DFT results

When GaAl3N3P in Cm ((010) plane strained biaxially by -3%) is calculated with HSE, the theoretical minimum direct band gap is 1.501 eV, the energy difference ΔE with respect to the unstrained lattice is 22.16 meV per atom and the mean in-plane normal stress in the tension-positive convention is -9.209 GPa.

When SrSeO4 in I41/a (-2.25% biaxial strain in the (001) plane) is calculated with r²SCAN+D4, the theoretical minimum direct band gap is 4.778 eV.

When triclinic CaGe2O5 (+2% biaxial strain in (100), no Poisson relaxation) is calculated with HSE, the theoretical minimum direct band gap is 4.192 eV and the mean in-plane normal stress in the tension-positive convention is 6.623 GPa.

When pyrite-type ZnO2 ((110) plane strained biaxially by -0.5%) is calculated with GW (G0W0 from HSE06), the theoretical minimum direct band gap is 5.749 eV.

We ran GW (G0W0 from r²SCAN) on BaPdO3 in P6_3/mmc and found that its theoretical minimum direct band gap is 3.341 eV.

When ordered Mg0.75Zn0.25O in P4/nmm is calculated with DD-RSH-CAM, the theoretical minimum direct band gap is 6.912 eV.

When PN2F5 in P1 is calculated with HSE06+D3(BJ), the theoretical minimum direct band gap is 10.41 eV.

When CsPbBr3 in I4/mcm ((110) plane strained biaxially by +0.8%) is calculated with SCAN+rVV10, the theoretical minimum direct band gap is 2.109 eV.

We ran DD-RSH-CAM on ordered In0.25Al0.75N in Pm and found that its theoretical minimum direct band gap is 3.864 eV.

When ordered Ge0.3Si0.7 in R3m is calculated with AM05, the theoretical minimum direct band gap is 1.083 eV.

When MgTiRhIn in F-43m is calculated with mTASK, the theoretical minimum direct band gap is 1.474 eV.

We ran DSH on layered perovskite K2SrTa2O7 and found that its theoretical minimum direct band gap is 5.617 eV.